RPBE run on TaAl3 [I4/mmm], D022 structure, in shear on (010) along [100], other stresses relaxed finished: true shear stress (at 21% shear strain) = 20.4 GPa, true shear stress (at 24.5% shear strain) = 20.9 GPa, true shear stress (at 28% shear strain) = 20.2 GPa
r2SCAN on HSE06 geometries run on GaInO4Zn [P2/m, no. 10], point defect N_O, Ga and Zn ordered in rows, charge +1, spin 1, on the O site with 2 Ga and 2 Zn at a mean 1.99 Å, about Cs symmetry, nucleus: Ga with 4 O at 1.87 to 2.19 Å and 1 N at 1.95 Å, 1.95 Å from the atom with the most spin (remark: this charge is never the stable one) finished: quadrupole coupling eQVzz/h of ⁶⁹Ga = 12.4 MHz, net spin on the atom (in its Voronoi cell) = -0.010 electrons
r2SCAN ΔSCF on r2SCAN+rVV10 geometries run on adsorbate-free Cu(111), S atom (in F3S, which has no bond to the surface; bonded to 3 F) of reacted SF6 (split into F3S (with no bond to the surface) and 3 × F (on Cu)), adsorbed at an areal density of 1.14/nm² (remark: not checked against measurements; other products may be lower) finished: initial-state part of the S 2p3/2 shift (relative to S bonded to 6 F in gaseous SF6, after adding the adsorbate-free surface's work function) = -2.76 eV
HSE06-D3(BJ)//r2SCAN+rVV10 run on otherwise H-terminated Si(001)-(2×1), reaction Si2H5* + H* → SiH2* + SiH4(g) (elimination from an adsorbed fragment; the group's SiH3 leaves with the other site's H) at neighbouring atoms of two dimers in one row (Si-Si2H5 and Si-H), A = 2.36 nm² per surface cell (remark: not checked against measurements) finished: activation barrier = 2.54 eV, reverse barrier (from the adsorbed products) = 1.53 eV